First-principles data

Crystal	Space group	System	Theory	Remark	Result
Re3N	P-6m2	-	PBEsol + Boltzmann transport with electron-phonon scattering	the same calculation in r2SCAN missed its lab check on Hall coefficients for a constant mean free path	ordinary low-field Hall coefficient RH for B ∥ a at 295 K (negative for electrons) 0.273 ×10⁻¹⁰ m³/C; 295 K low-field ordinary Hall coefficient (B along c, electrons negative, holes positive) -1.44 ×10⁻¹⁰ m³/C; direction-averaged ordinary low-field Hall coefficient RH at 295 K (negative for electrons) -0.298 ×10⁻¹⁰ m³/C; 295 K Hall mobility calculated from directional means (phonon scattering only) 2.3 cm² V⁻¹ s⁻¹
rhombohedral Pd4Y3	R-3	after r2SCAN structural relaxation	HSE06 + Boltzmann transport with a constant relaxation time	the same calculation in r2SCAN missed its lab check on Hall coefficients for a constant mean free path; the mean Hall coefficient's sign depends on the scattering that is assumed	ordinary low-field Hall coefficient RH for B ∥ a at 295 K (negative for electrons) -1.63 ×10⁻¹⁰ m³/C; 295 K low-field ordinary Hall coefficient (B along c, electrons negative, holes positive) 1.20 ×10⁻¹⁰ m³/C; direction-averaged ordinary low-field Hall coefficient RH at 295 K (negative for electrons) -0.688 ×10⁻¹⁰ m³/C
LuRu2Si2	I4/mmm	r2SCAN structure	PBEsol + Boltzmann transport with a constant mean free path	the same calculation in r2SCAN missed its lab check	ordinary low-field Hall coefficient RH for B ∥ a at 295 K (negative for electrons) 1.53 ×10⁻¹⁰ m³/C; 295 K low-field ordinary Hall coefficient (B along c, electrons negative, holes positive) 1.26 ×10⁻¹⁰ m³/C; direction-averaged ordinary low-field Hall coefficient RH at 295 K (negative for electrons) 1.44 ×10⁻¹⁰ m³/C
hexagonal CoZr6As2	P-62m	after r2SCAN structural relaxation	r2SCAN+SOC + Boltzmann transport with a constant relaxation time	the same calculation in r2SCAN missed its lab check on Hall coefficients for a constant mean free path; so anisotropic that a polycrystal's value can lie far from the mean	ordinary low-field Hall coefficient RH for B ∥ a at 295 K (negative for electrons) -1.53 ×10⁻¹⁰ m³/C; 295 K low-field ordinary Hall coefficient (B along c, electrons negative, holes positive) 4.69 ×10⁻¹⁰ m³/C; direction-averaged ordinary low-field Hall coefficient RH at 295 K (negative for electrons) 0.542 ×10⁻¹⁰ m³/C
orthorhombic PtZrGe	Pnma	r²SCAN meta-GGA geometry, axes labelled c, a, b from longest to shortest	LAK + Boltzmann transport with a constant mean free path	the same calculation in r2SCAN missed its lab check; its Fermi surface is small, so slight doping could change this greatly	ordinary low-field Hall coefficient RH for B ∥ a at 295 K (negative for electrons) -229 ×10⁻¹⁰ m³/C; ordinary RH at 295 K (H ∥ b, low-field limit, negative if electron-like) 49.3 ×10⁻¹⁰ m³/C; 295 K low-field ordinary Hall coefficient (B along c, electrons negative, holes positive) 116 ×10⁻¹⁰ m³/C; direction-averaged ordinary low-field Hall coefficient RH at 295 K (negative for electrons) -21.2 ×10⁻¹⁰ m³/C
monoclinic TiZrTe4	P2/m	r2SCAN-optimized geometry with lattice parameters b < c < a	PBEsol + Boltzmann transport with a constant relaxation time	the same calculation in r2SCAN missed its lab check on Hall coefficients for a constant mean free path; without dispersion, so weakly bound layers or chains may lie too far apart; so anisotropic that a polycrystal's value can lie far from the mean	direction-averaged ordinary low-field Hall coefficient RH at 295 K (negative for electrons) 6.20 ×10⁻¹⁰ m³/C
tetragonal Cu4Nb5Si4	I4/m	after r2SCAN structural relaxation	HSE06 + Boltzmann transport with a constant mean free path	the same calculation in r2SCAN missed its lab check	ordinary low-field Hall coefficient RH for B ∥ a at 295 K (negative for electrons) 3.08 ×10⁻¹⁰ m³/C; 295 K low-field ordinary Hall coefficient (B along c, electrons negative, holes positive) -7.26 ×10⁻¹⁰ m³/C; direction-averaged ordinary low-field Hall coefficient RH at 295 K (negative for electrons) -0.364 ×10⁻¹⁰ m³/C
ilmenite BiAgO3	-	after r2SCAN structural relaxation	PBEsol + Boltzmann transport with a constant mean free path	the same calculation in r2SCAN missed its lab check	ordinary low-field Hall coefficient RH for B ∥ a at 295 K (negative for electrons) 3.90 ×10⁻¹⁰ m³/C; 295 K low-field ordinary Hall coefficient (B along c, electrons negative, holes positive) -60.2 ×10⁻¹⁰ m³/C; direction-averaged ordinary low-field Hall coefficient RH at 295 K (negative for electrons) -17.5 ×10⁻¹⁰ m³/C
tetragonal CdTi2	I4/mmm	after r2SCAN structural relaxation	HSE06 + Boltzmann transport with a constant mean free path	the same calculation in r2SCAN missed its lab check; a component's sign depends on the scattering that is assumed	ordinary low-field Hall coefficient RH for B ∥ a at 295 K (negative for electrons) 11.2 ×10⁻¹⁰ m³/C; 295 K low-field ordinary Hall coefficient (B along c, electrons negative, holes positive) -8.80 ×10⁻¹⁰ m³/C; direction-averaged ordinary low-field Hall coefficient RH at 295 K (negative for electrons) 4.53 ×10⁻¹⁰ m³/C
cubic PbCdNa2	F-43m	after r2SCAN structural relaxation	r2SCAN+SOC + Boltzmann transport with a constant mean free path	the same calculation in r2SCAN missed its lab check	low-field Hall coefficient R0 at T = 295 K -49.9 ×10⁻¹⁰ m³/C
ScZn2	P63/mmc	r2SCAN structure	HSE06 + Boltzmann transport with a constant mean free path	the same calculation in r2SCAN missed its lab check	ordinary low-field Hall coefficient RH for B ∥ a at 295 K (negative for electrons) -1.12 ×10⁻¹⁰ m³/C; 295 K low-field ordinary Hall coefficient (B along c, electrons negative, holes positive) -2.44 ×10⁻¹⁰ m³/C; direction-averaged ordinary low-field Hall coefficient RH at 295 K (negative for electrons) -1.56 ×10⁻¹⁰ m³/C
orthorhombic CoW3B3	Cmcm	r²SCAN geometry, a < b < c setting	HSE06 + Boltzmann transport with a constant mean free path	the same calculation in r2SCAN missed its lab check; the mean Hall coefficient's sign depends on the scattering that is assumed	ordinary low-field Hall coefficient RH for B ∥ a at 295 K (negative for electrons) 6.07 ×10⁻¹⁰ m³/C; ordinary RH at 295 K (H ∥ b, low-field limit, negative if electron-like) 1.17 ×10⁻¹⁰ m³/C; 295 K low-field ordinary Hall coefficient (B along c, electrons negative, holes positive) -7.51 ×10⁻¹⁰ m³/C; direction-averaged ordinary low-field Hall coefficient RH at 295 K (negative for electrons) -0.088 ×10⁻¹⁰ m³/C
tetragonal Sn2AuLi2	I41/amd	after r2SCAN structural relaxation	LAK + Boltzmann transport with a constant mean free path	the same calculation in r2SCAN missed its lab check	ordinary low-field Hall coefficient RH for B ∥ a at 295 K (negative for electrons) 7.48 ×10⁻¹⁰ m³/C; 295 K low-field ordinary Hall coefficient (B along c, electrons negative, holes positive) 3.37 ×10⁻¹⁰ m³/C; direction-averaged ordinary low-field Hall coefficient RH at 295 K (negative for electrons) 6.11 ×10⁻¹⁰ m³/C
trigonal La2PI2	P-3m1	after r2SCAN structural relaxation	HSE06 + Boltzmann transport with a constant relaxation time	the same calculation in r2SCAN missed its lab check on Hall coefficients for a constant mean free path; without dispersion, so weakly bound layers or chains may lie too far apart; so anisotropic that a polycrystal's value can lie far from the mean; numerically unsure, as it hardly conducts in one direction	ordinary low-field Hall coefficient RH for B ∥ a at 295 K (negative for electrons) -3.22 ×10⁻¹⁰ m³/C; 295 K low-field ordinary Hall coefficient (B along c, electrons negative, holes positive) -8.49 ×10⁻¹⁰ m³/C; direction-averaged ordinary low-field Hall coefficient RH at 295 K (negative for electrons) -4.98 ×10⁻¹⁰ m³/C
Lu2Cu2In	P4/mbm	r2SCAN structure	LAK + Boltzmann transport with a constant mean free path	the same calculation in r2SCAN missed its lab check; so anisotropic that a polycrystal's value can lie far from the mean	ordinary low-field Hall coefficient RH for B ∥ a at 295 K (negative for electrons) 2.04 ×10⁻¹⁰ m³/C; 295 K low-field ordinary Hall coefficient (B along c, electrons negative, holes positive) 0.881 ×10⁻¹⁰ m³/C; direction-averaged ordinary low-field Hall coefficient RH at 295 K (negative for electrons) 1.66 ×10⁻¹⁰ m³/C
monoclinic CrP2	C2/m	setting with b shortest and a longest	r2SCAN + Boltzmann transport with electron-phonon scattering	this method missed its lab check on Hall coefficients for a constant mean free path; so anisotropic that a polycrystal's value can lie far from the mean	direction-averaged ordinary low-field Hall coefficient RH at 295 K (negative for electrons) -4.00 ×10⁻¹⁰ m³/C; 295 K Hall mobility calculated from directional means (phonon scattering only) 8.6 cm² V⁻¹ s⁻¹
hexagonal CuLuSi	P63/mmc	after r2SCAN structural relaxation	HSE06 + Boltzmann transport with a constant relaxation time	the same calculation in r2SCAN missed its lab check on Hall coefficients for a constant mean free path; the mean Hall coefficient's sign depends on the scattering that is assumed	ordinary low-field Hall coefficient RH for B ∥ a at 295 K (negative for electrons) 19.4 ×10⁻¹⁰ m³/C; 295 K low-field ordinary Hall coefficient (B along c, electrons negative, holes positive) 11.5 ×10⁻¹⁰ m³/C; direction-averaged ordinary low-field Hall coefficient RH at 295 K (negative for electrons) 16.8 ×10⁻¹⁰ m³/C
monoclinic Al4W	Cm	r²SCAN geometry, c < a < b setting	r2SCAN + Boltzmann transport with a constant mean free path	this method missed its lab check; the mean Hall coefficient's sign depends on the scattering that is assumed; so anisotropic that a polycrystal's value can lie far from the mean	direction-averaged ordinary low-field Hall coefficient RH at 295 K (negative for electrons) 4.41 ×10⁻¹⁰ m³/C
YAlGe	Cmcm	r2SCAN structure, axes a < c < b	LAK + Boltzmann transport with a constant relaxation time	the same calculation in r2SCAN missed its lab check on Hall coefficients for a constant mean free path; a component's sign depends on the scattering that is assumed; so anisotropic that a polycrystal's value can lie far from the mean	ordinary low-field Hall coefficient RH for B ∥ a at 295 K (negative for electrons) -0.753 ×10⁻¹⁰ m³/C; ordinary RH at 295 K (H ∥ b, low-field limit, negative if electron-like) -3.67 ×10⁻¹⁰ m³/C; 295 K low-field ordinary Hall coefficient (B along c, electrons negative, holes positive) 7.88 ×10⁻¹⁰ m³/C; direction-averaged ordinary low-field Hall coefficient RH at 295 K (negative for electrons) 1.15 ×10⁻¹⁰ m³/C
C14 Laves phase KAu2	P63/mmc	r2SCAN structure	HSE06 + Boltzmann transport with a constant mean free path	the same calculation in r2SCAN missed its lab check	ordinary low-field Hall coefficient RH for B ∥ a at 295 K (negative for electrons) -0.693 ×10⁻¹⁰ m³/C; 295 K low-field ordinary Hall coefficient (B along c, electrons negative, holes positive) -5.20 ×10⁻¹⁰ m³/C; direction-averaged ordinary low-field Hall coefficient RH at 295 K (negative for electrons) -2.19 ×10⁻¹⁰ m³/C
BaZn2	C2/c	r2SCAN structure, axes c < b < a	HSE06 + Boltzmann transport with a constant mean free path	the same calculation in r2SCAN missed its lab check; in the main functional it relaxed into a higher symmetry; the mean Hall coefficient's sign depends on the scattering that is assumed	direction-averaged ordinary low-field Hall coefficient RH at 295 K (negative for electrons) -4.92 ×10⁻¹⁰ m³/C
D022 TaAl3	-	after r2SCAN structural relaxation	r2SCAN + Boltzmann transport with a constant mean free path	this method missed its lab check; the mean Hall coefficient's sign depends on the scattering that is assumed; the bands' parts of the mean Hall coefficient nearly cancel, so unequal scattering could change even its sign	ordinary low-field Hall coefficient RH for B ∥ a at 295 K (negative for electrons) -8.92 ×10⁻¹⁰ m³/C; 295 K low-field ordinary Hall coefficient (B along c, electrons negative, holes positive) 43.2 ×10⁻¹⁰ m³/C; direction-averaged ordinary low-field Hall coefficient RH at 295 K (negative for electrons) 8.46 ×10⁻¹⁰ m³/C
beta-Ni3Sb	Fm-3m	r2SCAN structure	HSE06 + Boltzmann transport with a constant relaxation time	the same calculation in r2SCAN missed its lab check on Hall coefficients for a constant mean free path; the lattice has imaginary phonons at 295 K in one or more functionals	low-field Hall coefficient R0 at T = 295 K 0.176 ×10⁻¹⁰ m³/C
Mg3Ni2Ga	Fd-3m	r2SCAN structure	r2SCAN+SOC + Boltzmann transport with a constant relaxation time	the same calculation in r2SCAN missed its lab check on Hall coefficients for a constant mean free path	low-field Hall coefficient R0 at T = 295 K -0.131 ×10⁻¹⁰ m³/C
YPdGe	Imm2	r2SCAN structure, axes a < c < b	r2SCAN+SOC + Boltzmann transport with a constant relaxation time	the same calculation in r2SCAN missed its lab check on Hall coefficients for a constant mean free path; so anisotropic that a polycrystal's value can lie far from the mean	ordinary low-field Hall coefficient RH for B ∥ a at 295 K (negative for electrons) 5.78 ×10⁻¹⁰ m³/C; ordinary RH at 295 K (H ∥ b, low-field limit, negative if electron-like) 14.5 ×10⁻¹⁰ m³/C; 295 K low-field ordinary Hall coefficient (B along c, electrons negative, holes positive) 10.7 ×10⁻¹⁰ m³/C; direction-averaged ordinary low-field Hall coefficient RH at 295 K (negative for electrons) 10.3 ×10⁻¹⁰ m³/C
YZnGe	P63/mmc	r2SCAN structure	r2SCAN+SOC + Boltzmann transport with a constant relaxation time	the same calculation in r2SCAN missed its lab check on Hall coefficients for a constant mean free path; the mean Hall coefficient's sign depends on the scattering that is assumed	ordinary low-field Hall coefficient RH for B ∥ a at 295 K (negative for electrons) 1.67 ×10⁻¹⁰ m³/C; 295 K low-field ordinary Hall coefficient (B along c, electrons negative, holes positive) 3.35 ×10⁻¹⁰ m³/C; direction-averaged ordinary low-field Hall coefficient RH at 295 K (negative for electrons) 2.23 ×10⁻¹⁰ m³/C
LuAg2	I4/mmm	r2SCAN structure	LAK + Boltzmann transport with a constant mean free path	the same calculation in r2SCAN missed its lab check	ordinary low-field Hall coefficient RH for B ∥ a at 295 K (negative for electrons) -2.36 ×10⁻¹⁰ m³/C; 295 K low-field ordinary Hall coefficient (B along c, electrons negative, holes positive) 3.15 ×10⁻¹⁰ m³/C; direction-averaged ordinary low-field Hall coefficient RH at 295 K (negative for electrons) -0.525 ×10⁻¹⁰ m³/C
tetragonal Be12Mo	I4/mmm	after r2SCAN structural relaxation	r2SCAN + Boltzmann transport with a constant relaxation time	this method missed its lab check on Hall coefficients for a constant mean free path; the mean Hall coefficient's sign depends on the scattering that is assumed	ordinary low-field Hall coefficient RH for B ∥ a at 295 K (negative for electrons) 4.76 ×10⁻¹⁰ m³/C; 295 K low-field ordinary Hall coefficient (B along c, electrons negative, holes positive) 12.0 ×10⁻¹⁰ m³/C; direction-averaged ordinary low-field Hall coefficient RH at 295 K (negative for electrons) 7.18 ×10⁻¹⁰ m³/C
NiSi	Pmmn	r2SCAN structure, axes a < b < c	HSE06 + Boltzmann transport with a constant mean free path	the same calculation in r2SCAN missed its lab check; the mean Hall coefficient's sign depends on the scattering that is assumed	ordinary low-field Hall coefficient RH for B ∥ a at 295 K (negative for electrons) -1.52 ×10⁻¹⁰ m³/C; ordinary RH at 295 K (H ∥ b, low-field limit, negative if electron-like) -3.95 ×10⁻¹⁰ m³/C; 295 K low-field ordinary Hall coefficient (B along c, electrons negative, holes positive) 0.303 ×10⁻¹⁰ m³/C; direction-averaged ordinary low-field Hall coefficient RH at 295 K (negative for electrons) -1.72 ×10⁻¹⁰ m³/C
hexagonal Ir5La	P6/mmm	after r2SCAN structural relaxation	HSE06 + Boltzmann transport with a constant mean free path	the same calculation in r2SCAN missed its lab check	ordinary low-field Hall coefficient RH for B ∥ a at 295 K (negative for electrons) 0.762 ×10⁻¹⁰ m³/C; 295 K low-field ordinary Hall coefficient (B along c, electrons negative, holes positive) 1.38 ×10⁻¹⁰ m³/C; direction-averaged ordinary low-field Hall coefficient RH at 295 K (negative for electrons) 0.967 ×10⁻¹⁰ m³/C
SrTl	Pm-3m	r2SCAN structure	HSE06 + Boltzmann transport with a constant relaxation time	the same calculation in r2SCAN missed its lab check on Hall coefficients for a constant mean free path	low-field Hall coefficient R0 at T = 295 K 0.820 ×10⁻¹⁰ m³/C
Li13Sn5	P-3m1	r2SCAN structure	PBEsol + Boltzmann transport with a constant relaxation time	the same calculation in r2SCAN missed its lab check on Hall coefficients for a constant mean free path; so anisotropic that a polycrystal's value can lie far from the mean	ordinary low-field Hall coefficient RH for B ∥ a at 295 K (negative for electrons) 3.92 ×10⁻¹⁰ m³/C; 295 K low-field ordinary Hall coefficient (B along c, electrons negative, holes positive) 2.65 ×10⁻¹⁰ m³/C; direction-averaged ordinary low-field Hall coefficient RH at 295 K (negative for electrons) 3.50 ×10⁻¹⁰ m³/C